First-principles data

With optB88-vdW, we obtain for Sn3Se4 [No. 12] an electronic density of states near the Fermi level (within about 0.4 eV) of 0.514 states/eV per atom.
With r2SCAN meta-GGA, we obtain for the (100) surface plane of Sc4SiPS2 [No. 119] (5.2 Å thick film) a mean distance to the closest neighbouring atom of 2.606 Å, an extent of the slab's atomic coordinates along the surface normal of 3.187 Å and a shortest interatomic distance d_min of 2.584 Å.